{"formula": "CaAgO2", "sg": "C2/m", "xc": "r²SCAN", "magnetization M [μB/atom]": 0.00}
{"formula": "NiSiSb", "sg": "P21/c", "xc": "r²SCAN", "average volume per atom [Å^3/atom]": 17.1}
{"formula": "LuIrO4", "sg": "Pnnm", "xc": "r²SCAN", "crystallographic density D_x [g/cm³]": 9.19, "energy above the convex hull of competing phases [meV/atom]": 32, "E_coh per atom [eV atom⁻¹]": 5.87}
{"formula": "Ba4SnC3", "sg": "C2/m", "xc": "r²SCAN", "heat of formation [eV atom⁻¹]": -0.32}
{"formula": "Zn2MoSiN4", "sg": "Pc", "xc": "r²SCAN", "average volume per atom [Å^3/atom]": 10.4}
{"formula": "Y2CoTi2N5", "sg": "C2/m", "xc": "r²SCAN", "average volume per atom [Å^3/atom]": 11.9}
{"formula": "Ca2LuY2Co5C5", "sg": "Pmmm", "xc": "r²SCAN", "crystallographic density D_x [g/cm³]": 5.65, "energy above the convex hull of competing phases [meV/atom]": 89, "E_coh per atom [eV atom⁻¹]": 5.43, "DOS at E_F [per eV per atom]": 0.47}
{"formula": "In3WO6", "sg": "P4mm", "xc": "r²SCAN", "heat of formation [eV atom⁻¹]": -1.78}
{"formula": "CuZrS2", "sg": "P3m1", "case": "(01-13) surface", "xc": "r²SCAN", "specific surface energy [J/m^2]": 0.43}
{"formula": "Li3Ni2RuO6", "sg": "Fddd", "case": "(100) surface", "xc": "r2SCAN+U", "specific surface energy [J/m^2]": 1.13}
{"formula": "D03 Ta3W", "sg": "Fm-3m", "case": "(331) surface", "xc": "r²SCAN", "specific surface energy [J/m^2]": 3.02}
{"formula": "Sb4As2Te3", "sg": "Cm", "xc": "r2SCAN+rVV10", "crystallographic density D_x [g/cm³]": 6.37, "energy above the convex hull of competing phases [meV/atom]": 15, "E_coh per atom [eV atom⁻¹]": 2.82, "DOS at E_F [per eV per atom]": 0.03}